- Si₂BP (I-42d, no. 122): r2SCAN magnetic moment per atom 0.0 μ_B/atom
- Dy₂Ni₂Cu(001) (Immm, no. 71), treated as non-magnetic: r2SCAN work function Φ 2.8 eV